Computed values

SiSn [P63mc] by LDA -> calculated smallest direct gap 0.320 eV
lead(II) oxide (PbO), atomically thin sheet, +6% uniaxial strain in its plane, at right angles to a shortest lattice vector by r2SCAN -> calculated smallest direct gap 2.995 eV
PZT 50/50 (Pb2ZrTiO6) [P4mm] by GW (G₀W₀@PBEsol) -> calculated smallest direct gap 3.611 eV
In2AlGaN4 [Cm], -0.5% biaxial strain in the (100) plane by HSE06@PBE -> calculated smallest direct gap 1.935 eV
Al4N3P [P-6m2] by PBE+D3(BJ) -> calculated smallest direct gap 1.455 eV
TiWO5 [Pmn21] by PBE -> calculated smallest direct gap 1.857 eV
ZrPtS4 [P2/m], +0.75% biaxial strain in the (100) plane by HSE06@PBE -> calculated smallest direct gap 1.810 eV
layered alpha-lithium aluminate, +1% biaxial strain in the (11-20) plane by SCAN -> calculated smallest direct gap 7.633 eV